Computed values

reaction AlH2(AsH3)(g) + e⁻ → AlH2⁻(g) + AsH3(g); ωB97M-V//ωB97X-D3(BJ) (remark: not checked against measurements); 0 K thermochemical threshold energy: -0.74 eV
interstitial O2 molecule in a-InZnO with In:Zn = 5:1, at a site beside a void where it rests at charge 0 as a triplet O2 molecule, with O bonded to no metal, and O bonded to In at 2.46 Å; HISS (remark: a learned potential made the glass; not checked against measurements, and a related check on crystals missed; one site in one model); (0/-2) thermodynamic transition level below the conduction band edge: 0.75 eV; (0/-1) thermodynamic transition level below the conduction band edge: 1.13 eV; (-1/-2) thermodynamic transition level below the conduction band edge: 0.36 eV
amorphous Ga-Zn oxide (Ga:Zn = 1:2), O atom (bonded to 2 Ga and 2 Zn; 3.31 Å from the defect) at an O vacancy (charge 0; the missing O was bonded to 1 Ga and 2 Zn; nearest metals Ga at 1.5 Å, Zn at 1.6 Å, Zn at 2.0 Å, Ga at 3.1 Å and Zn at 3.6 Å); DFT-r2SCAN (remark: not checked against measurements; a learned potential made the glass; with the core hole its sign may differ); initial-state O 1s core-level binding energy shift relative to the O average in the defect-free film: 0.58 eV; ΔEB(O 1s, initial state) with respect to the same site in the defect-free cell: -0.24 eV
ZrO2 with the monoclinic P21/c structure, Lu acceptors on 6.25% of the cation sublattice, O-site vacancies (1.56%) providing charge compensation, clamped to the polar phase's (111) plane at +2% biaxial strain, in its own lowest orientation, one quasi-random Zr30Lu2O63 cell; DFT-r2SCAN (remark: not checked against measurements); average clamped static dielectric constant: 21.2; clamped out-of-plane static dielectric constant, long axis tilted ~55° and 2-fold axis ~55° from the film normal, the normal lying within the obtuse angle: 21.5; orientationally averaged ε∞: 4.92; lowest principal static κ at fixed strain: 17.9; intermediate principal clamped static permittivity ε^S: 22.1; largest eigenvalue of the static dielectric tensor at fixed strain: 23.4
reaction Rh(acac)3* → Rh(CH3C(O)CHC(CH2)O)(acac)2* + H* on Rh(111) precovered with 23.5 B per nm², 1.57 nm² cell, acac: acetylacetonate; rev-vdW-DF2 (remark: this method missed its lab check on clean surfaces' barriers; the surface itself rearranges; the layer has a lower arrangement that the search missed; the search may have missed a lower arrangement of the layer); activation energy from the adsorbed reactant: 0.92 eV
the gas-phase dissociation SnMe2(NH2) → SnMe(NH2) + CH3; r2SCAN-D4//ωB97X-D3(BJ) (remark: not checked against measurements); bond strength (BDE, 0 K): 1.18 eV
(101) surface of tetragonal (P42/nmc) HfO2, indexed on the primitive cell, bare, lowest termination found; r2SCAN+rVV10 (remark: not checked against measurements); surface energy: 1.56 J/m²
isolated W atom on suspended single-layer h-BN containing a V_B, strained 2% biaxially in tension, where it lands; r2SCAN+rVV10; Bader charge of W: 1.47 e; Hirshfeld magnetic moment of W: 2.50 Bohr magnetons; total magnetic moment: 3 Bohr magnetons; shortest W–N distance d_min: 1.93 Å